DFT results

At the r2SCAN level, SmPd2Ga2 (I4/mmm) shows a formation energy of -0.83 eV/atom.